DFT results

We ran PBEsol on the [001]-oriented step edge on the (110) face of Ir [Fm-3m] (vicinal model: unreconstructed (430), single-height steps, terrace width = 9.5 Å) and found that its lowering of the step energy by relaxation (per period) is 63 meV, its number of missing neighbours per period (within 3.25 Å, beyond the terraces') is 1, its step period is 3.84 Å and its step height is 1.36 Å.
When the [010]-oriented step edge on the (100) face of Pt [Fm-3m] (vicinal model: unreconstructed (301), single-height steps, terrace width = 5.9 Å) is calculated with PBEsol, the lowering of the step energy by relaxation (per period) is 250 meV, the number of missing neighbours per period (within 3.32 Å, beyond the terraces') is 2, the step period is 3.92 Å and the step height is 1.96 Å.